Computed values

At the r2SCAN level, SnO2 (P42/mnm) with S on 2.08% of the O sites (1.1×10²¹ cm⁻³) (periodic array of neutral dopants, at the undoped r2SCAN lattice, site symmetry m, no spin-orbit coupling) (remark: not checked against measurements; another form is close in energy, and other methods may prefer it; the valence band edge is ill-defined) shows a computed ⟨E⟩ − E_v of the impurity band in the bandgap of 0.31 eV, a computed onset of the in-gap impurity band (VBM set to zero) of 0.27 eV, a computed upper edge of the in-gap impurity band relative to the VBM of 0.34 eV, an in-gap impurity band filling of 100 %, a degree of localisation on S of the impurity band in the gap of 45 % and a contribution of the atoms neighboring S to the in-gap impurity band of 3 %.